First-principles data

| crystal | symmetry | system | method | result |
|---|---|---|---|---|
| GaN7Sc6 | No. 166 | - | DFT-PBE | theoretical lowest direct bandgap 1.173 eV |
| ordered W0.5Mo0.5Te2 | No. 187 | +3% biaxial strain in the (0001) plane | rev-vdW-DF2 | volume 26.6 Å^3/atom |